First-principles data

AlB$_{4}$NSb$_{4}$ [R3m] (at 5 GPa) was studied in WC, where its DOS within ~0.2 eV of E$_{F}$ equals 0.261 states/eV per atom.